Fe2Ge, (110) slab, thickness ~11 Å, Ru replacing the outermost Fe atoms / HSE06 / computed E_gap 0.0 eV
Pb4CdSe2STe2 (space group Cm, No. 8) / r²SCAN / computed E_gap 0.9 eV
PbSn5Se6 (space group C2/m, No. 12), (010) facet, thickness t = 19.0 Å / BEEF-vdW / computed E_gap 0.0 eV
MgBeSe2 (space group I-42d, No. 122) / HSE06 / computed E_gap 3.7 eV
HfMoGe (space group Pnma, No. 62), (001) facet, thickness t = 12.4 Å / HISS+SOC / computed E_gap 0.0 eV
Ti3Ru4Zn (space group R-3m, No. 166), (11-20) facet, thickness t = 10.7 Å / N12 / computed E_gap 0.0 eV
TaWMo2, (010) slab, film thickness ~9 Å, plane indexed on the ordered lattice, Nb replacing the outermost Mo atoms / PBEsol / computed E_gap 0.0 eV
CaBi2O4 (space group Fdd2, No. 43), (010) facet, thickness t = 8.9 Å / HSE06 / computed E_gap 3.3 eV
TaRh3, (0001) film, about 11 Å thick, with Cu for the outermost Rh / PBEsol / computed E_gap 0.0 eV
Si (space group P21/m) / N12-SX / computed E_gap 0.9 eV; vs experimental value: Si (diamond, Fd-3m): band gap 1.14 eV
Ca4RuO6 (space group R-3c, No. 167) / HSE06 / computed E_gap 1.5 eV
TaCo2B4 (space group Immm, No. 71) / HISS / computed E_gap 0.0 eV
Pt5Ag6 (space group C2/m, No. 12) / HSE12 / computed E_gap 0.0 eV
In8Sn3 (space group C2/m, No. 12), (110) facet, thickness t = 4.3 Å / HSE06 / computed E_gap 0.0 eV
LaBrI2 (space group P21/m, No. 11), (001) facet, thickness t = 22.5 Å / HSEsol+SOC / computed E_gap 3.3 eV
Fe2Hf3Si4 (space group C2/m, No. 12), (010) facet, thickness t = 5.8 Å / HSE06 / computed E_gap 0.0 eV
AgCu (space group Cmmm, No. 65), (001) facet, thickness t = 9.6 Å / LDA / computed E_gap 0.0 eV
NiAgAl2 (space group P4/mmm, No. 123), (110) facet, thickness t = 10.2 Å / PBEsol / computed E_gap 0.0 eV
Nb2Pd (space group Fmmm, No. 69), (100) facet, thickness t = 3.6 Å / HISS+SOC / computed E_gap 0.0 eV
CoPd3 (space group P4/mmm, No. 123), (110) facet, thickness t = 3.8 Å / HSE12s / computed E_gap 0.0 eV
Co3Ru3Ge2Si (space group P-62m, No. 189) / HSE06 (remark: doubtful: it relaxed to a cell whose proportions differ from the given one's by over 8%) / computed E_gap 0.0 eV
Hf2PtSe4Te2 (space group Cm), sheet, 2 layers / HSE06+D3 / computed E_gap 0.7 eV
ordered In0.5Ga0.5S (space group P21/m, No. 11), (010) facet, thickness t = 7.3 Å / GW (G₀W₀@PBEsol) / computed E_gap 3.2 eV
Ba2HfZrS6 (space group P4mm, No. 99) / evGW@r2SCAN / computed E_gap 1.6 eV